r2SCAN on HSE06 geometries gives W on Hf's site next to a vacancy of Hf in monoclinic HfO2 in P21/c (charge -1, spin 1/2, about C1 symmetry, nucleus: Hf with 7 O at 2.05 to 2.26 Å, 3.63 Å from the atom with the most spin) (remark: this charge is never the stable one) a local spin population from Voronoi analysis of 0.000 electrons.